| crystal | symmetry | method | result |
|---|---|---|---|
| Ag2ZnGeTe3S | Cm | HSE06+D3 | theoretical min. direct gap 0.60 eV; theoretical electronic band gap E_g with SOC included 0.50 eV; mass density 5.96 g/cm^3; formation energy with respect to competing phases 101 meV atom⁻¹ |
| FeGaO4 | P21/c | DFT-HSE06 | theoretical min. direct gap 1.13 eV |